Calculated properties

CoGePr (space group P4/nmm, No. 129), (001) facet
functional: DFT-r2SCAN
H2O adsorption energy (r2SCAN): -0.65 eV
NH3 adsorption energy (r2SCAN): -0.60 eV
r2SCAN adsorption energy difference (H2O minus NH3): -0.047 eV

NiPdSi2 (space group Pmc2_1, No. 26), (110) facet
functional: DFT-r2SCAN
H2O adsorption energy (r2SCAN): -0.49 eV
NH3 adsorption energy (r2SCAN): -1.07 eV
r2SCAN adsorption energy difference (H2O minus NH3): 0.58 eV

FeTi2O5 (iron dititanate) (space group Cmcm, No. 63), (110) facet
functional: DFT-r2SCAN
H2O adsorption energy (r2SCAN): -0.85 eV
NH3 adsorption energy (r2SCAN): -1.07 eV
r2SCAN adsorption energy difference (H2O minus NH3): 0.21 eV

delta-WN (space group P-6m2), (10-10) surface, slab: large
functional: DFT-r2SCAN
H2O adsorption energy (r2SCAN): -0.69 eV
NH3 adsorption energy (r2SCAN): -1.04 eV
r2SCAN adsorption energy difference (H2O minus NH3): 0.35 eV